When In-site Cd (site 3 of 3) in In₆Ni (P4/mmm) (1 in 24) is calculated with BEEF-vdW (remark: doubtful: it includes the strain energy of another functional's geometry), the substitution energy is 0.0 eV.
We ran LDA on La-site Y (site 1 of 2) in La₆Sb₅Se (C2/m) (1 in 18) (remark: doubtful: it includes the strain energy of another functional's geometry) and found that its substitution energy is 0.2 eV.
We ran PET-OMAD-S (machine-learned potential) on Sn-site Sc in 4H-tin disulfide (1 in 8) (remark: doubtful: it includes the strain energy of another functional's geometry) and found that its substitution energy is -2.3 eV.
When Ir-site Au in D019 Ir₃Mo (1 in 18) is calculated with r2SCAN+rVV10, the substitution energy is 1.8 eV.
We ran PET-OMat-S (machine-learned potential) on Sn-site Pb (site 2 of 3) in ordered Sn₀.₁₈₇₅Si₀.₈₁₂₅ (Pm) (1 in 6) and found that its substitution energy is 0.8 eV.
When Ga-site In in GaFe₅ (C2/m) (1 in 4) is calculated with r2SCAN+rVV10 (remark: doubtful: it includes the strain energy of another functional's geometry), the substitution energy is 1.2 eV.
We ran LDA on Ge-site Si in chalcopyrite zinc germanium arsenide (I4̄2d) (1 in 10) (remark: doubtful: it includes the strain energy of another functional's geometry) and found that its substitution energy is -0.2 eV.
We ran r2SCAN on Li-site Hg in VLiN₂ (I4̄2d) (1 in 8) (remark: doubtful) and found that its substitution energy is 3.5 eV.